{"formula": "Hf3Si3N8", "sg": "Pm", "xc": "PBE", "me* [m₀]": 0.62}
{"formula": "cubic perovskite KPbCl3", "xc": "PBE", "volume per atom [Å^3/atom]": 36.9}